Computed values

chemisorbed O atom on acac-modified Ru(0001) (ligand density 2.5 nm⁻²), 1.59 nm² cell, acac: acetylacetonate
functional: r2SCAN+rVV10//rev-vdW-DF2
remark: the same calculation in rev-vdW-DF2 missed its lab check on clean surfaces; the clean surface's cell may differ in width
change in adsorption energy from the clean surface (positive if weaker): 0.18 eV

SiH4 on Co/Si-terminated CoSi(100) with 8.5 preadsorbed Cl atoms/nm², slab area 1.17 × 10⁻¹⁴ cm² per cell
functional: rev-vdW-DF2
remark: this method missed its lab check on clean surfaces; the surface itself rearranges; it may split as it lands; it binds differently on the clean surface
change in adsorption energy from the clean surface (positive if weaker): 0.87 eV

Ni(cyclo[CCHCHCHCH]) adsorbed on Al/Ni-terminated NiAl(110) precovered with 1.8 Ni(Cp) per nm², slab area 1.64 × 10⁻¹⁴ cm² per cell
functional: RPBE//rev-vdW-DF2
remark: the same calculation in rev-vdW-DF2 missed its lab check on clean surfaces; the clean surface's cell may differ in width
change in adsorption energy from the clean surface (positive if weaker): 0.28 eV

chemisorbed H atom on acac-modified Ir(111) (ligand density 1.9 nm⁻²), 1.61 nm² cell, acac: acetylacetonate
functional: optB88-vdW//rev-vdW-DF2
remark: the same calculation in rev-vdW-DF2 missed its lab check on clean surfaces; the clean surface's cell may differ in width
change in adsorption energy from the clean surface (positive if weaker): 0.02 eV